Crystal; Space group; System; Functional; Remark; Result
amorphous indium gallium zinc oxide with an atomic ratio of In:Ga:Zn = 3:1:2; -; "In atom (bonded to 5 O; to 6 O without the defect; 2.12 Å from the defect) at an O vacancy (charge 0; the missing O was bonded to 4 In; nearest metals In at 2.0 Å, In at 2.1 Å, In at 2.2 Å, In at 2.6 Å and Ga at 3.5 Å)"; r2SCAN; "not checked against measurements; a learned potential made the glass; includes a lasting rearrangement of the glass; with the core hole its sign may differ"; "initial-state In 1s core-level binding energy shift relative to the In average in the defect-free film 0.26 eV; initial-state ΔBE(In 1s) vs. the same atom without the defect 0.16 eV"
OH-terminated α-cristobalite SiO2(101) with 4.9 single Si-OH groups per nm²; -; band of the O-H stretch of hydrogen-bonded OH bonded to Si (one mode per cell) at the reacting site after the step O-SiMe3* + ZrCl4 → O-ZrCl3* + SiMe3Cl (earlier: SiMe3(NMe2) binds at O-H and loses NMe2 as HNMe2), cell area 1.6 nm²; PBEsol; the product may have lower forms; avg. bond length (stretching bonds) 0.986 Å
amorphous phase of GeO2; -; one HF molecule, lowest-energy site in one cell, centered 2.4 Å from the nearest atom of the pristine glass, shortest contact H–O 1.45 Å; r2SCAN+rVV10; "not checked against measurements; a learned potential made the glass"; "insertion energy (from the gas phase, negative when bound) -0.71 eV; change in zero-point energy on dissolution 0.07 eV"
amorphous phase of TiSi2O6; -; one Ne atom, at one cell's bottleneck, in a ring of 3 Ti, 4 Si and 7 O atoms, centred 2.22 Å from the nearest atom of the undisturbed glass, closest contact Ne to O 2.40 Å; r2SCAN on r2SCAN+rVV10 geometries; "not checked against measurements; a learned potential made the glass; counted from a lower form of the glass"; percolation barrier for diffusion through the glass, measured from the deepest site 0.55 eV
amorphous indium gallium zinc oxide with an atomic ratio of In:Ga:Zn = 2:1:3; -; "Zn atom (bonded to 4 O; 3.47 Å from the defect) at an O vacancy holding two H (charge 0; as two H on metals; the missing O was bonded to 3 In and 1 Zn; nearest metals In at 2.0 Å, Zn at 2.3 Å, In at 2.5 Å, In at 2.5 Å and Zn at 2.6 Å)"; r2SCAN; "such values missed their lab check; a learned potential made the glass"; "⁶⁷Zn NQCC (C_Q) 25.6 MHz; EFG asymmetry parameter η 0.86"
wurtzite AlN; P63mc; Ge on Al's site next to O on N's site, charge +1, spin 1/2, about Cs symmetry, nucleus: Ge with 3 N at 1.89 to 1.90 Å, part of the defect and with the most spin; DD-PBE0 on HSE06 geometries; this charge is never the stable one; "germanium-73 quadrupole coupling constant (QCC) -7.98 MHz; atomic spin population (Voronoi partitioning) 0.434 electrons"
As on W's site in free-standing monolayer 2H-WSe2; -; -; r2SCAN+rVV10; not checked against measurements; formation energy when neutral (from solid As and bcc W) 4.44 eV
gaseous Mo(acac)2; -; name: bis(acetylacetonato)molybdenum; G0W0@ωB97X-D3(BJ)//ωB97X-D3(BJ); not checked against measurements; "negative of the energy of occupied level 1 relative to vacuum, counted from the highest, degenerate levels grouped 6.7 eV; negative of the energy of occupied level 2 relative to vacuum, counted from the highest, degenerate levels grouped 7.1 eV; negative of the energy of occupied level 3 relative to vacuum, counted from the highest, degenerate levels grouped 7.4 eV; negative of the energy of occupied level 4 relative to vacuum, counted from the highest, degenerate levels grouped 8.7 eV; negative of the energy of occupied level 5 relative to vacuum, counted from the highest, degenerate levels grouped 9.1 eV; negative of the energy of occupied level 6 relative to vacuum, counted from the highest, degenerate levels grouped 9.7 eV"